Calculated properties

orthorhombic PtP₂ (space group Pnnm, orthorhombic); hybrid DFT (HSE06); theoretical direct band gap: 1.69 eV; theoretical band gap in the presence of spin-orbit coupling: 0.50 eV; theoretical minimum direct band gap with spin-orbit coupling: 1.65 eV
monoclinic In₆SnTe₁₀ (space group C2, monoclinic); hybrid DFT (HSE06); theoretical direct band gap: 1.55 eV; theoretical band gap in the presence of spin-orbit coupling: 1.33 eV; theoretical minimum direct band gap with spin-orbit coupling: 1.43 eV